Computed values

When 4H-SiC in P63mc (-2.4% uniaxial strain along [0001]) is calculated with revPBE, the elastic strain energy is 10.34 meV/atom and the axial stress under uniaxial loading (tensile positive) is -12.95 GPa.
We ran EAM (force field) on Al₄Cu₃Ti₇ in P4mm (-2% biaxial strain in the (001) plane) and found that its elastic strain energy is 2.493 meV/atom and its mean in-plane stress σ∥ (positive = tensile) is -1.350 GPa.
We ran PBE+D3(BJ) on MoS₂Se₂W in P3m1 (+2% uniaxial strain along [11-20]) and found that its elastic strain energy is 4.434 meV/atom and its axial stress under uniaxial loading (tensile positive) is 3.819 GPa.
We ran CHGNet 0.3.0 (machine-learned potential) on cubic perovskite barium zirconate (+0.75% biaxial strain in the (001) plane) and found that its elastic strain energy is 1.762 meV/atom and its mean in-plane stress σ∥ (positive = tensile) is 2.379 GPa.